[HSE06] H-adatom-decorated Cr_W in isolated 1L 2H-WS2 (remark: such values missed their lab check): transition level above valence band (+1/0) = 0.16 eV, transition level below conduction band (+1/0) = 2.20 eV, transition level relative to the vacuum level (+1/0) = -5.96 eV, transition level above valence band (0/-1) = 1.74 eV, transition level below conduction band (0/-1) = 0.62 eV, transition level relative to the vacuum level (0/-1) = -4.37 eV
[DD-RSH-CAM] 2H-Se2W, As atom occupying a Se lattice site (AsSe) (remark: may be too deep; this method missed its lab check): transition level above valence band (0/-1) = 0.19 eV, transition level below conduction band (0/-1) = 1.32 eV
[rev-vdW-DF2] phosphorus adatom on a free-standing trigonal-prismatic (2H) MoTe2 monolayer (remark: such values missed their lab check): transition level above valence band (0/-1) = 0.90 eV, transition level below conduction band (0/-1) = 0.21 eV, transition level relative to the vacuum level (0/-1) = -4.18 eV
[DD-RSH-CAM + a hydrogenic model with r2SCAN's band mass] wurtzite InN, Na in an interstitial position (Na_i) (remark: an unsure finite-size correction; a lower state may be missing; this method missed its lab check): transition level above valence band (+1/0) = 0.68 eV, transition level below conduction band (+1/0) = 0.00 eV
[HSE06] diamond cubic Si in Fd-3m, #227, As in an interstitial position (As_i), total magnetic moment 0 μB for q = +3 and 1 μB for q = +2 (remark: the same atoms are lower as another defect; it has rearranged away from the named sites; one charge is never the lowest (negative U)): transition level above valence band (+3/+2) = 0.42 eV, transition level below conduction band (+3/+2) = 0.72 eV
[r2SCAN with HSE06 band edges] zinc-blende SeZn, P atom occupying a Zn lattice site (PZn) (remark: the host's gap may be too narrow): transition level above valence band (+2/+1) = 0.36 eV, transition level below conduction band (+2/+1) = 2.06 eV, transition level above valence band (+1/0) = 1.48 eV, transition level below conduction band (+1/0) = 0.95 eV, transition level above valence band (0/-1) = 2.03 eV, transition level below conduction band (0/-1) = 0.40 eV [observed: SeZn (F-43m): defect level above the valence band = 400 meV (for P, acceptor, substitutional), defect level above the valence band = 85 meV, or 0.085 eV (for P, acceptor, shallower of two listed levels)]
[G0W0 from r2SCAN + r2SCAN relaxation energies] Cu2O in Pn-3m, #224, Pd atom occupying a Cu lattice site (PdCu) (remark: spin-orbit coupling matters here, and is left out; less sure for a partly filled d or f shell; not converged with the cell's size; not checked against measurements): transition level above valence band (0/-1) = 1.07 eV
[r2SCAN+rVV10] Zr-substitutional Se in freestanding ML 1T-ZrSe2 (remark: the carrier is lower when delocalised; one charge is never the lowest in HSE06 (negative U); such values missed their lab check): transition level above valence band (0/-1) = 1.22 eV, transition level below conduction band (0/-1) = -0.38 eV, transition level relative to the vacuum level (0/-1) = -4.77 eV, transition level above valence band (-1/-2) = 0.95 eV, transition level below conduction band (-1/-2) = -0.11 eV, transition level relative to the vacuum level (-1/-2) = -5.04 eV
[HSE06] bixbyite In2O3, Cu atom occupying an In lattice site (CuIn), on In bonded to 6 O at 2.18 Å on average, magnetization 2 μB per cell at charge 0 and 1 μB per cell at charge -1, not the lowest-energy form at charge -1: transition level above valence band (0/-1) = 1.74 eV, transition level below conduction band (0/-1) = 0.86 eV
[DD-RSH-CAM] rutile GeO2 in P42/mnm, #136, Ta atom occupying a Ge lattice site (TaGe) (remark: spin-orbit coupling matters here, and is left out; less sure for a partly filled d or f shell; the host's gap may be too wide; this method missed its lab check): transition level above valence band (+1/0) = 4.55 eV, transition level below conduction band (+1/0) = 0.68 eV
[HSE06] wurtzite AlN in P63mc, interstitial O, in its lowest form at each charge (remark: not checked against measurements): transition level above valence band (0/-2) = 3.33 eV, pressure coefficient of the transition level's height above the valence band (0/-2) = 4 meV/GPa, pressure coefficient of the transition level's depth below the conduction band (0/-2) = 39 meV/GPa
[r2SCAN+rVV10] Hf-substitutional Nb in freestanding ML 1T-HfS2 (remark: such values missed their lab check): transition level above valence band (-1/-2) = 2.00 eV, transition level below conduction band (-1/-2) = -0.37 eV, transition level relative to the vacuum level (-1/-2) = -4.71 eV
[r2SCAN] baddeleyite (O2Zr), Ge atom occupying a Zr lattice site (GeZr), lowest-energy configuration for each charge state (remark: not checked against measurements): transition level above valence band (+1/0) = 0.05 eV, pressure coefficient of the transition level's height above the valence band (+1/0) = 12 meV/GPa, pressure coefficient of the transition level's depth below the conduction band (+1/0) = -11 meV/GPa
[r2SCAN with HSE06 band edges] C in Fd-3m, #227, Cr in an interstitial position (Cr_i) (remark: a lower state may be missing; less sure for a partly filled d or f shell; an unsure finite-size correction; the host's gap may be too narrow): transition level above valence band (+2/+1) = 0.60 eV, transition level below conduction band (+2/+1) = 4.69 eV
[G0W0 from r2SCAN + r2SCAN relaxation energies] 3C-CSi in F-43m, #216, Cl atom occupying a C lattice site (ClC) (remark: not converged with the cell's size; not checked against measurements): transition level above valence band (+2/+1) = 1.83 eV
[r2SCAN with HSE06 band edges + a polaron self-interaction correction] Al2MgO4 spinel, Ba atom occupying a Mg lattice site (BaMg) (remark: the host's gap may be too narrow): transition level above valence band (+1/0) = 1.57 eV, transition level below conduction band (+1/0) = 5.61 eV